Formula, System, Method, Remark, "Core-level C 1s binding-energy shift (relative to C bonded to 2 H, C and Zn in gaseous ZnEt2) [eV]"
"silanol-terminated SiO2 (α-cristobalite, (101) face) with 4.9 single ≡Si–OH sites per nm²", "C atom (in C2H5Zn; bonded to 2 H, C and Zn) of the adsorbed product of the step O-SiMe3* + ZnEt2 → O-ZnEt* + SiMe3Et (earlier: SiMe3(NMe2) binds at O-H and loses NMe2 as HNMe2), coverage 0.61 per nm²", HSE06 ΔSCF on r2SCAN+rVV10 geometries, not checked against measurements; the product may have lower forms, 0.23